DFT results

RPBE//rev-vdW-DF2 run on bond scission in adsorbed SiFN(CH3)2 yielding SiN(CH3)2* + F* on the Ni/Si termination of NiSi(010) (Miller indices for b < a < c) finished: forward barrier E_a,fwd, referenced to the adsorbed reactant = 0.66 eV
r2SCAN on HSE06 geometries run on ordered Hf0.5Zr0.5O2 (Pc), Hf-site Zn, polar orthorhombic phase, Hf and Zr in alternate (001) planes, charge -1, spin 1/2, about C1 symmetry, nucleus: Hf with 7 O at 2.03 to 2.27 Å, 4.69 Å from the atom with the most spin (remark: this charge is never the stable one; the isotropic part lacks core polarization) finished: A_iso(¹⁷⁷Hf) = 3.23 MHz, axial part (A∥ − A_iso)/2 of the ¹⁷⁷Hf hyperfine tensor = 1.11 MHz
r2SCAN + harmonic transition-state theory run on O vacancy near the Al2O3/4H-SiC(0001) interface, 3.4 Å into the amorphous Al2O3 from interface 1, the Si face, (0001), of 4H-SiC against Al2O3, total charge +1, reaction: H in the O vacancy → the vacancy + H on a nearby anion (remark: one path at one site in one model; may include a change elsewhere in the stack; more than one step, with one saddle converged; only H's modes are counted; no tunnelling; not checked against measurements) finished: forward H/D kinetic isotope effect at 125 °C = 2.1, forward H/D kinetic isotope effect at 400 °C = 1.7
r2SCAN with half a core hole run on amorphous Ga-Zn oxide (Ga:Zn = 1:2), O atom (neighbours Ga at 1.93 Å (which has 4 O), Zn at 1.95 Å (4 O), Zn at 2.00 Å (4 O), Zn at 2.11 Å (5 O); 1.43 Å from the defect) at an O vacancy (charge +2; the missing O was bonded to 1 Ga and 3 Zn; nearest metals Ga at 1.8 Å, Zn at 2.2 Å, Zn at 2.3 Å, Zn at 2.3 Å and Zn at 3.1 Å), 1 eV broadening, energy scale calibrated to ZnO's measured peak (remark: such values missed their lab check; a learned potential made the glass) finished: O K-edge absorption onset at a cross section of 0.25 Mb = 532.41 eV, centroid energy of the O K-edge absorption spectrum between 528 and 548 eV = 539.02 eV, O K-edge XANES peak energy (peak 1 of 3) = 536.0 eV, E_peak (O K-edge XAS, 2nd of 3 peaks) = 538.3 eV, energy of the 3rd of 3 peaks in the O K-edge XAS spectrum = 543.3 eV
r2SCAN run on InGaZnO4 (space group R3m) with 4% Hf substitution on the In sublattice (4.9×10²⁰ cm⁻³), crystal with Ga and Zn in separate layers, periodic array of neutral dopants, at the undoped r2SCAN lattice, site symmetry 3m, no spin-orbit coupling (remark: not checked against measurements; another form is close in energy, and other methods may prefer it) finished: VBM shift upon doping, with host-core alignment = 0.000 eV, spectral weight retained by the valence band edge = 99 %, Hf character of the VBM = 0.0 %, CBM energy of the doped crystal relative to the pristine CBM, after alignment at the host cores = 0.015 eV, unfolded weight at the conduction band edge E_c = 100 %, Hf contribution to the conduction band minimum = 0.4 %
transition-state theory on HSE06-D3(BJ)//r2SCAN+rVV10 run on amorphous Si2N2O with 1.7 NH2, 3.4 OH and 3.4 NH per nm², etch step (*NH)(*O)SiF2 + HF(g) → (*O)SiF3···*NH2 (HF adding across the Si-N back bond; once the site has reacted with 1 HF), at the Si that starts bonded to F at 1.58, F at 1.60, O at 1.62 and N at 1.68 Å, 1.18 nm² cell (remark: r2SCAN+rVV10 missed its lab check on barriers; a higher saddle may lie on the way; its edge-sharing tetrahedra may be unusually reactive; one patch of a glass that a learned potential made; one site of one small amorphous model; the surface is metastable, as it has a lower form) finished: log10 of the rate constant in s⁻¹ for passage from the adsorbed state through the TS at 25 °C = -12.3, log10 of the rate constant in s⁻¹ for passage from the adsorbed state through the TS at 250 °C = -1.8, log10 of the rate constant in s⁻¹ for passage from the adsorbed state through the TS at 600 °C = 3.8
PBEsol on HSE06 geometries run on ferroelectric orthorhombic hafnium oxide, complex formed by O-site F and an interstitial H atom, charge -1, spin 1/2, on the O site with 3 Hf at a mean 2.10 Å, about C1 symmetry, nucleus: Hf with 6 O at 2.10 to 2.41 Å, 1 F at 2.13 Å and 1 H at 2.19 Å, 3.52 Å from the atom with the most spin (remark: hardly checked against measurements for such a metal; this charge is never the stable one; the electron may be partly the host's own; the orbital term is left out, and may be large; the isotropic part lacks core polarization) finished: A_iso(¹⁷⁷Hf) = 71.9 MHz, axial part (A∥ − A_iso)/2 of the ¹⁷⁷Hf hyperfine tensor = 6.92 MHz
r2SCAN run on amorphous phase of In-Ga-Zn-O with 2:1:3 cation stoichiometry, O atom (bonded to 4 Zn; 3.40 Å from the defect) at an O vacancy holding one H (charge -1; as H on metal; the missing O was bonded to 2 In and 2 Zn; nearest metals In at 2.2 Å, In at 2.3 Å, Zn at 2.4 Å, Ga at 2.9 Å and Zn at 3.0 Å) (remark: such values missed their lab check; a learned potential made the glass; it may ionize in a larger cell; metals trap two of the electrons, and in HSE06 such forms are almost never as stable as charge +1) finished: ¹⁷O C_Q = 2.51 MHz, EFG asymmetry parameter η = 0.45
transition-state theory on rev-vdW-DF2//r2SCAN+rVV10 run on clean (0001) surface of Co, reaction OMe* → O* + CH3* (ligand's decomposition on a metal; following MeOH → OMe* + H), 0.84 nm² cell (remark: not checked against measurements) finished: log k (base 10, s⁻¹), 100 °C = -4.1, log k (base 10, s⁻¹), 200 °C = -0.4, log k (base 10, s⁻¹), 300 °C = 2.0, log k (base 10, s⁻¹), 400 °C = 3.7
DD-PBE0 on HSE06 geometries run on wurtzite aluminum nitride (P6_3mc), complex formed by Al-site Ca and N-site S, charge +1, spin 1/2, about Cs symmetry, nucleus: N with 3 Al at 1.89 to 1.97 Å and 1 Ca at 2.18 Å, with the most spin finished: a_iso(¹⁴N) = 24.2 MHz, ¹⁴N anisotropic hyperfine constant b (A∥ = a + 2b) = 35.3 MHz, C_Q(¹⁴N) = 4.80 MHz, atomic spin population (Voronoi partitioning) = 0.737 electrons
DD-r2SCAN run on cubic yttrium oxide, Y-site Al, on the Y site with 6 O neighbours at a mean 2.28 Å, net spin 2 μB at charge +2 and 1 μB at charge +1 (remark: the host also self-traps holes; such barriers missed their lab check, and real ones can be far lower) finished: hole capture barrier from Marcus theory (initial charge state +1) = 0.00 eV
HSE06 on r2SCAN+rVV10 geometries run on 2L MoSSe (SeMoS–SMoSe, AbA BcB stacking), at +4% biaxial strain, sites lettered from the bottom, anions in capitals (remark: not checked against measurements) finished: energy difference between the two topmost valence bands at K = 73 meV, mean on-site electrostatic potential of the top layer with respect to that of the bottom layer = -69.3 mV
PBEsol on r2SCAN geometries run on ditungsten carbide (P-31m), Sb diffusion by exchange with a vacancy, on W's site, paired with a vacancy of W, rich limits set by the pure elements or spontaneous vacancies, ignoring other compounds (remark: the same calculation in r2SCAN missed its lab check; diffusion in real samples may be far faster) finished: activation energy of diffusion with equilibrium vacancies, W-rich = 3.89 eV, activation energy of diffusion with equilibrium vacancies, C-rich = 3.79 eV
r2SCAN run on Ge at the coincidence interface of Ru(0001) with Ta-terminated WC-type TaN(0001), substituting for Ru 3.3 Å from the interface plane, one solute atom per 1.01 nm², matched at 16:13 surface cells, rotated by 13.9°, TaN strained by 2.2% and 2.2% (remark: not checked against measurements; an idealized interface, with no sites tried inside the TaN) finished: E_seg relative to a substitutional site in bulk Ru (negative if bound) = -0.38 eV
optB86b-vdW on r2SCAN geometries run on gold (Fm-3m), W diffusion by exchange with a vacancy, on Au's site, paired with a vacancy of Au (remark: the same calculation in r2SCAN missed its lab check on differences between solutes) finished: intrinsic diffusion activation energy (equilibrium vacancies) = 2.27 eV, diffusion activation energy at constant vacancy concentration = 1.66 eV
DD-PBE0 on HSE06 geometries run on tetragonal SrTiO3 (I4/mcm), Tc on Ti's site, charge +1, spin 1, about C1 symmetry, nucleus: O with 2 Ti at 1.87 to 2.04 Å and 2 Sr at 2.73 Å, 4.37 Å from the atom with the most spin, mean of 2 alike (remark: some of the distortion may be the host's own) finished: ¹⁷O Fermi contact term = -0.52 MHz, anisotropic ¹⁷O hyperfine coupling constant b (A∥ = a + 2b) = -0.62 MHz, ¹⁷O quadrupolar coupling constant C_Q = -0.84 MHz, atomic spin population (Voronoi partitioning) = 0.007 electrons